N at the asymmetric 82° grain boundary (-1 3 -2)/(-1 0 1) in C54 TiSi2, lowest arrangement found, 4.97 solute atoms per nm², with a the shortest axis and c the longest by r2SCAN meta-GGA (remark: not checked against measurements; the solute changed the boundary's structure; a lower structure may exist) → mean E_seg per solute atom (vs. most stable site in bulk TiSi2, negative = bound) -1.47 eV